Calculated properties

compound; space group; system; method; EA [eV]; lab value
PbTe(11-20) surface; #194; 9.0 Å film; DFT-HSE06; 3.70; PbTe (Fm-3m): electron affinity = 4.7 eV
Pb5STe4(010) surface; #12; 4.5 Å film; DFT-PBEsol; 3.55; -